## the aqueous conversion of [PbCl2(H2O)] (trigonal pyramidal, singlet) to [PbCl2] (bent, singlet), balanced by liquid water
PBE0-D3(BJ)/SMD//B3LYP-D4 with no outer waters results
remark: not checked against measurements
ΔG° at 25 °C: 8.7 kJ/mol

## amorphous InGaZnO4, O atom (bonded to 1 In and 2 Ga at 1.81 to 2.18 Å), defect-free, quenched sample 3
r²SCAN results
remark: such values missed their lab check; a learned potential made the glass
¹⁷O quadrupole coupling constant (C_Q): 5.51 MHz
quadrupolar asymmetry parameter η$_{Q}$: 0.73

## aluminum nitride, ($\mathrm{B_{Al}}$–$\mathrm{V_{Al}}$) defect complex, charge -2, spin 1/2, about C1 symmetry, nucleus: N with 1 B at 1.68 Å and 3 Al at 1.92 to 1.94 Å, 2.5 Å from the atom with the most spin
HSE results
local p-channel spin population (PAW-sphere projection): 0.052 electrons

## amorphous In$_{2}$O$_{3}$ containing an O_i defect, site that forms a peroxide in charge state 0, with O–In bond lengths of 2.16 and 2.22 Å for one O and 2.11, 2.33 and 2.53 Å for the other
HSE results
remark: a learned potential made the glass; not checked against measurements, and a related check on crystals missed; one site in one model
(2−/0) charge transition level above the VBM: 1.75 eV

## indium zinc oxide (amorphous, 1 In per 2 Zn), Zn atom (neighbours O at 1.90, 1.97 and 2.02 Å; H at 1.72 Å; nearest metal Zn at 2.75 Å; 1.72 Å from the defect) at an O vacancy holding one H (charge -1; as H on metal; the missing O was bonded to 1 In and 2 Zn; nearest metals Zn at 1.8 Å, Zn at 2.0 Å, In at 2.2 Å, In at 3.2 Å and Zn at 3.3 Å)
LAK on r²SCAN geometries results
remark: such values missed their lab check; a learned potential made the glass; it may ionize in a larger cell; metals trap two of the electrons, and in HSE06 such forms are almost never as stable as charge +1
⁶⁷Zn quadrupolar coupling constant C_Q: 11.1 MHz
quadrupolar asymmetry parameter η$_{Q}$: 0.38

## the reaction CF4* → CF3* + F* on Cu(111)
rev-vdW-DF2 results
remark: not checked against measurements
energy of reaction with all species adsorbed separately: 0.23 eV

## reaction Pt(CH2CHCH2)2(g) + SiH3CH3(g) → PtSi(s) + CH3CHCH2(g) + C2H4(g) + C2H2(g) + 2 H2(g)
CCSD(T) with measured sublimation enthalpies and rev-vdW-DF2's formation energy of the solid results
change in enthalpy on reaction, ΔH, at 298 K: -0.23 eV

## molybdenum disilicide (I4/mmm), Zn diffusion by exchange with a vacancy, substituting for Si, as a complex with a vacant Si site
RPBE on r²SCAN geometries results
remark: not checked against measurements; may not be converged with the cell's size
solute–vacancy binding energy (positive = attractive): -0.36 eV

## ordered In$_{0.125}$Al$_{0.875}$N (Cm), point defect $\mathrm{Si_{In}}$, chemically ordered alloy
DD-RSH-CAM results
remark: this method missed its lab check
highest stable defect charge state: 1 e
lowest stable charge state: 0.00 e

## indium zinc oxide (amorphous, 1 In per 5 Zn), Zn atom (bonded to 4 O; 3.37 Å from the defect) at interstitial H (charge -1; as H on metal; nearest metals Zn at 1.6 Å, In at 2.1 Å, Zn at 2.6 Å, Zn at 3.2 Å and Zn at 3.2 Å)
r²SCAN results
remark: such values missed their lab check; a learned potential made the glass; usually not the lowest form at this charge
⁶⁷Zn quadrupolar coupling constant C_Q: -16.4 MHz
quadrupolar asymmetry parameter η$_{Q}$: 0.59

## one He atom on free-standing graphene with a single C vacancy
rev-vdW-DF2 on r²SCAN+rVV10 geometries results
remark: r2SCAN+rVV10 missed its lab check on the few such cases measured
physisorption binding energy E$_{b}$ (negative for a bound state): -0.018 eV

## alpha-gallium(III) oxide (R-3c), point defect $\mathrm{Sn_{Ga}}$
DD-RSH-CAM results
nearest-neighbour Sn–O distance, charge state +1: 1.99 Å
magnitude of the Sn displacement from its lattice site for defect charge +1: 0.02 Å

## fcc Cu(111) leads across roughly 20 Å of liquid-quenched TaN, lowest in energy of 3 small cells sampled, bottom-to-top listing, close-packed rows in parallel, both electrodes aligned
RPBE results
remark: the same calculation in r2SCAN missed its lab check; a learned potential made the glass
rigid-separation work at the weakest cleavage plane: 2.05 J/m²
W$_{sep}$ (relaxed) at the weakest rigid cut: 1.18 J/m²
unrelaxed work of separation of the lower Cu/TaN interface: 2.05 J/m²
rigid work of separation between the TaN and the upper Cu: 2.59 J/m²

## free pair of neutral tungsten and lead atoms, zero of energy at infinitely separated atoms, lowest electronic state obtained
scalar-relativistic Hartree-Fock results
remark: not checked against measurements
E$_{int}$ at R = 1 Å: 355.0 eV
E$_{int}$ at R = 1.1 Å: 230.0 eV

## carbon (Fd-3m), ($\mathrm{As_{C}}$–$\mathrm{V_{C}}$) defect complex, most favourable atomic arrangement for each defect charge
HSE results
lowest principal value of the defect elastic dipole, q = +1, Fermi energy at the valence-band maximum (expansion positive): -14.6 eV
intermediate principal value of the force dipole tensor (elastic dipole, positive for dilation of the crystal) in the +1 charge state, E$_{F}$ at the valence band top: 30.4 eV
highest elastic dipole principal value for the defect with charge +1, Fermi level at the top of the valence band (expansion positive): 30.4 eV

## Cu$_{2}$O(100) surface bearing 5.6 bridging OH groups per nm², representing the native oxide of copper, reaction O-H* + MoOF4 → O-MoF4(OH)*, in-plane cell area 1.43 nm²
rev-vdW-DF2//r²SCAN+rVV10 results
remark: not checked against measurements
ΔE, separated reactants → adsorbed products, annealed surface: -1.15 eV

## H/Si(111) (1 ML, on-top sites), ordered monolayer of the alkene C8H8 (Si-H* + R-CH=CH2 → Si-CH2CH2R*, R = phenyl), surface density 3.13 molecules per nm², 2 in each cell
BEEF-vdW on rev-vdW-DF2 geometries results
remark: this kind of calculation missed its lab check; such changes were mostly too negative
work function shift relative to the uncoated surface, from the vacuum potential step in the absence of band bending: -0.41 eV

## the gas-phase dissociative electron attachment e⁻ + EtC≡CEt → CH3CH2CC + C2H5⁻, parent molecule: 3-hexyne
r²SCAN-D4//ωB97X-D3(BJ) results
remark: not checked against measurements
thermodynamic threshold (T = 0 K): 5.45 eV

## CO⁺ formation by elimination of neutral Mo(NO) from gas-phase Mo(CO)(NO)⁺
ωB97M-V//ωB97X-D3(BJ) results
remark: not checked against measurements; spin-contaminated
0 K dissociation energy: 8.29 eV

## 2H-tungsten diselenide (P6$_{3}$/mmc), point defect $\mathrm{Er_{W}}$
DD-RSH-CAM results
nearest-neighbour Er–Se distance, charge state -3: 2.68 Å
magnitude of the Er displacement from its lattice site for defect charge -3: 0.01 Å

## indium zinc oxide (amorphous, 1 In per 1 Zn), Zn atom (bonded to 4 O at 1.87 to 2.17 Å), non-defective cell, melt-quench realization 4
HSE06 on r²SCAN geometries results
remark: such values missed their lab check; a learned potential made the glass; the sign means little, as η is near 1
⁶⁷Zn quadrupolar coupling constant C_Q: 23.8 MHz

## monoclinic HfO2 (P21/c), interstitial F next to interstitial H, charge +1, spin 1/2, about C1 symmetry, nucleus: O with 1 F at 2.12 Å, 3 Hf at 2.17 to 2.22 Å and 1 O at 2.23 Å, with the most spin
r²SCAN on HSE06 geometries results
remark: in a test radical the isotropic part was over 25% off the all-electron value
isotropic ¹⁷O hyperfine constant A$_{iso}$: -104 MHz
oxygen-17 anisotropic hyperfine constant b, defined by A∥ = a + 2b: -109 MHz

## AbA BcB stacking state of parallel-aligned bilayer H-MoTe$_{2}$, with +2% biaxial strain applied, stacking notation starts at the bottom, capitals mark anions
rev-vdW-DF2 results
remark: not checked against measurements
out-of-plane potential difference (top minus bottom, in vacuum): -68.6 mV
in-plane rigid-layer mode frequency: 16.9 1/cm
interlayer breathing mode frequency in the rigid-layer approximation: 25.1 1/cm
splitting between the two highest valence bands at K: 79 meV
ΔV (electrostatic potential averaged over atomic sites, top layer − bottom layer): -65.5 mV

## P63mc ZnO containing 2.6×10²¹ cm⁻³ of Sb_Zn substitutional defects (6.25% of Zn sites), periodic array of neutral dopants, at the undoped r2SCAN lattice, site symmetry 1, no spin-orbit coupling
HSE06 on r²SCAN geometries results
remark: not checked against measurements; another form is close in energy, and other methods may prefer it; its carriers are neither clearly free nor bound
mean energy of the Sb p level in the conduction band (above the valence band edge): 5.28 eV
bottom of the Sb p level in the conduction band (above the valence band edge): 5.07 eV
top of the Sb p level in the conduction band (above the valence band edge): 5.69 eV
filling of the Sb p level in the conduction band: 0.0 %
share on Sb of the Sb p level in the conduction band: 37 %

## amorphous Si$_{3}$N$_{4}$ film surface with NH$_{2}$ and NH site densities of 4.3 and 4.3 nm⁻², respectively, reaction phenol → OPh* + H* (by O-H scission, opening one of the surface's Si-N bonds), 10 Pa gas pressure, 1.16 nm² cell
transition-state theory on r²SCAN+rVV10 results
remark: this method missed its lab check on sticking probabilities; its edge-sharing tetrahedra may be unusually reactive; one patch of a glass that a learned potential made; the slab has a lower form
Arrhenius E$_{a}$ of the reaction from the adsorbed state at 250 °C: 1.20 eV
log10 of the forward prefactor in s⁻¹ at 250 °C, with the adsorbed state as the initial state: 12.7
log10 of the surface reaction rate constant relative to the adsorbed state, k in s⁻¹, T = 250 °C: 1.1
log10 of the reverse rate constant in s⁻¹ at 250 °C: -2.2
log10 of the forward turnover frequency in s⁻¹ at 250 °C, neglecting the reverse reaction: -2.5

## gas-phase reaction WCl5 + SiH3NHSiH3 → W(N(SiH3)2)Cl4 + HCl, second reactant: a molecular model of an imide bridge; surface modeled: silicon nitride
r²SCAN-D4//ωB97X-D3(BJ) results
remark: not checked against measurements; strong spin-orbit coupling is left out
ΔH$_{rxn}$ at 298 K: -8.1 kJ/mol

## TiN (100), bare, reaction [C6H5N]H* + Ru(EtCp)(dmpd) → [C6H5N]Ru(EtCp)* + Hdmpd (Ru(EtCp)(dmpd) = (2,4-dimethylpentadienyl)(ethylcyclopentadienyl)ruthenium) at a full inhibitor layer of aniline (bound by aniline → C6H6N* + ½ H2; 4.5 per nm²), less one molecule per cell,, 10 Pa gas pressure, 1.78 nm² cell
transition-state theory on optB88-vdW//r²SCAN+rVV10 results
remark: not checked against measurements; from a constrained structure, not a true saddle; its electronic state is in doubt; the final products' energy is unknown; with estimated vibrations
log10 of the net rate per site in s⁻¹ at 150 °C, ignoring competing reactions: -47.1
log10 of the net rate per site in s⁻¹ at 250 °C, ignoring competing reactions: -38.4
log10 of the net rate per site in s⁻¹ at 350 °C, ignoring competing reactions: -32.5

## interstitial O in a stack of monoclinic HfO2(010) between TiN(001) electrodes with 3.7 more O per nm², 1.7 Å from the electrode's outer plane at interface 1, 9.4×10¹³ per cm²
r²SCAN results
remark: one site in one model; not checked against measurements
defect formation energy at the electrode Fermi level, referenced to O$_{2}$ molecules: -2.32 eV

## isolated Se adatom on an unsupported 1T-HfSe$_{2}$ monolayer
HSE results
remark: such values missed their lab check
(0/2+) charge transition level above the VBM: -0.26 eV
(0/2+) charge transition level below the CBM: 1.62 eV
(+2/0) transition level referenced to vacuum: -6.40 eV
(2−/0) charge transition level above the VBM: 1.43 eV
(2−/0) charge transition level below the CBM: -0.07 eV
(0/-2) transition level referenced to vacuum: -4.71 eV

## amorphous indium gallium zinc oxide with an atomic ratio of In:Ga:Zn = 4:2:3, O atom (bonded to 2 In and 2 Zn at 1.92 to 2.53 Å), non-defective cell, melt-quench realization 4
r²SCAN results
remark: such values missed their lab check; a learned potential made the glass
¹⁷O quadrupole coupling constant (C_Q): 3.47 MHz
quadrupolar asymmetry parameter η$_{Q}$: 0.47

## gas-phase protolysis RhCp(CO)2 + N2H4 → Rh(NH2NH)(CO)2 + CpH
transition-state theory with Eckart tunneling on PW6B95-D3(BJ)//ωB97X-D3(BJ) results
remark: the same calculation in ωB97M-V missed its lab check on rates
log10 of the high-pressure-limit rate constant (cm³ molecule⁻¹ s⁻¹) at 100 °C: -33.1
log10 of the high-pressure-limit rate constant (cm³ molecule⁻¹ s⁻¹) at 200 °C: -29.1
log10 of the high-pressure-limit rate constant (cm³ molecule⁻¹ s⁻¹) at 300 °C: -26.6
log10 of the high-pressure-limit rate constant (cm³ molecule⁻¹ s⁻¹) at 400 °C: -24.7

## an isolated pair of neutral K and Pb atoms, lowest electronic state found, relative to the separate atoms
scalar-relativistic ωB97M-V results
remark: not checked against measurements
E$_{int}$ at R = 0.3 Å: 8956.6 eV
E$_{int}$ at R = 0.35 Å: 6041.2 eV
E$_{int}$ at R = 0.4 Å: 4185.2 eV
E$_{int}$ at R = 0.45 Å: 2974.8 eV
E$_{int}$ at R = 0.5 Å: 2176.0 eV
E$_{int}$ at R = 0.6 Å: 1244.7 eV